DFT results

According to DD-PBE0 on HSE06 geometries, the complex formed by a Mg dopant on a Hf site and a C dopant on an O site (MgHf–CO) in ferroelectric orthorhombic hafnium dioxide (charge +1, spin 1/2, on the O site with 3 Hf at a mean 2.10 Å, about C1 symmetry, nucleus: Mg with 6 O at 1.96 to 2.34 Å and 1 C at 2.22 Å, part of the defect, 2.22 Å from the atom with the most spin) (remark: the electron may be partly the host's own; the sign means little, as η is near 1) has a ²⁵Mg nuclear quadrupole coupling constant of -8.33 MHz.

At the RPBE on rescaled r²SCAN geometries level, the Mn-H pair (Mn on Al's site and interstitial H) in Al in Fm-3m (108-site supercell) (remark: not checked against measurements; the functionals find different magnetic states; may not be converged with the k-mesh) shows an E_bind for the most energetically favourable geometry found (positive if bound) of 0.121 eV.

According to PBEsol on HSE06 geometries, the complex formed by a N dopant on an O site and an Al dopant on an Y site (NO–AlY) in C-type yttrium(III) oxide (charge +2, spin 1/2, on the Y site with 6 O at a mean 2.28 Å, about C1 symmetry, nucleus: O with 4 Y at 2.24 to 2.34 Å, 3.07 Å from the atom with the most spin) has an isotropic part of the ¹⁷O hyperfine tensor of -2.42 MHz, an electron–nuclear dipolar coupling constant T for ¹⁷O (A∥ = A_iso + 2T) of -2.20 MHz, a nuclear quadrupole coupling constant of ¹⁷O of 0.64 MHz and an atomic spin population (Voronoi partitioning) of 0.013 electrons.

At the r²SCAN+rVV10 level, the reaction GeH3Cl(g) → GeH3* + Cl* (dissociative adsorption; the two halves go to facing atoms of two dimer rows) at whichever two nearby dimer atoms give the lowest path (bare Si and bare Si) on clean Si(001)-2×1 (2.36 nm² cell) (remark: this method missed its lab check on barriers; a state with two lone dangling bonds may have a lower, spin-polarized form; the saddle may be that of another motion) shows an energy barrier measured from the adsorbed state of 0.09 eV and an effective energy barrier (largest climb from any state to any later state on the path) of 0.09 eV.

According to RPBE, the complex formed by a Ta vacancy defect and a Co dopant on a Ta site (VTa–CoTa) in WC-type tantalum mononitride (in the lowest form on its migration path) (remark: a rival form or path lies close; not checked against measurements) has a defect relaxation volume of -6.3 Å^3.

According to r²SCAN with half a core hole, an O atom (of a hydroxyl; neighbours In at 2.23 Å (which has 5 O), In at 2.23 Å (5 O), In at 2.27 Å (6 O); H at 0.988 Å; 0.99 Å from the defect) at interstitial H (charge +1; as a hydroxyl; nearest metals In at 2.6 Å, In at 2.8 Å, In at 2.9 Å, In at 2.9 Å and In at 3.1 Å) in amorphous InZnO_x (In/Zn = 5/1) (1 eV broadening, energy scale calibrated to ZnO's measured peak) (remark: such values missed their lab check; a learned potential made the glass) has an oxygen K-edge photoabsorption onset (defined by σ reaching 0.25 Mb) of 533.29 eV, an O K-edge XAS centroid (528–548 eV) of 539.92 eV, a location of the 1st of 3 maxima in the O K-edge absorption cross-section of 535.1 eV, an absorption peak position E_peak at the O K edge (peak 2 of 3) of 540.1 eV and an energy position of peak 3 of 3 in the O K-edge absorption spectrum of 545.4 eV.

According to PBEsol on HSE06 geometries, the complex formed by a La dopant on an Al site and a Hf dopant on an Al site (LaAl–HfAl) in alpha-aluminium oxide in R-3c, No. 167 (charge 0, spin 1/2, about C3 symmetry, nucleus: Al with 6 O at 1.82 to 1.99 Å, 2.89 Å from the atom with the most spin, mean of 3 alike) (remark: the isotropic part lacks core polarization) has a ²⁷Al isotropic hyperfine coupling constant of 7.06 MHz and an axial part b of the aluminum-27 hyperfine interaction (A∥ = A_iso + 2b) of 0.41 MHz.

According to optB88-vdW//rev-vdW-DF2, the reaction SiH3Cl* → SiH2Cl* + H* on Si-terminated IrSi(011) (axes b < a < c) precovered with 5.1 F per nm² (1.57 nm² cell) (remark: the same calculation in rev-vdW-DF2 missed its lab check on clean surfaces' barriers; the clean surface's value is doubtful) has a ΔETS relative to the clean surface (gas-phase reference for both) of -0.17 eV.

At the rev-vdW-DF2 level, Al/Ir-terminated IrAl(110) with O at the transition state for inward diffusion (the most weakly bound atom of an adsorbed layer of 5.9 O atoms/nm² (3 per cell), with the others left on the surface, between its most stable site on the surface and that up to 2.15 Å deep) (remark: rough, as the saddle is mainly a motion of other atoms; the saddle leads to a state with another adatom moved) shows a vibrational wavenumber of O in the frozen host (lower of two modes normal to the path) of 439 1/cm and a higher of the two O vibrational frequencies perpendicular to the path (host atoms fixed) of 532 1/cm.

According to HSE06 on r²SCAN+rVV10 geometries, a slab model of the orthorhombic Pca21 ZrO2 (001) surface (free-standing, 2 cation layers) (polar axis c, with 2 H2O taken up on each face per 27 Å² cell) (remark: not checked against measurements) has an energy of the parent bulk crystal relative to the bulk monoclinic (P21/c) phase of 62.7 meV per cation.

According to RPBE//rev-vdW-DF2, the reaction MoO2(acac)2* → MoO2(CH3C(O)CHC(CH2)O)(acac)* + H* on Mo(321) precovered with 5.4 CH3 per nm² (1.67 nm² cell, acac: acetylacetonate) (remark: a stray imaginary mode, so a lower structure may lie near; the layer rearranges into a higher form than its reference, and a lower one may exist; the search may have missed a lower arrangement of the layer) has an Ea,app (from the gas-phase reactant) of 0.65 eV.

At the HSE06 level, a Ge3≡Ge• dangling bond near the GeO2/Ge(111) interface (0.8 Å into the Ge from interface 2) (remark: one site in one model; this method missed its lab check) shows an isotropic hyperfine coupling constant A_iso of the 73Ge nucleus with the most spin density, charge state 0 of -188.8 MHz.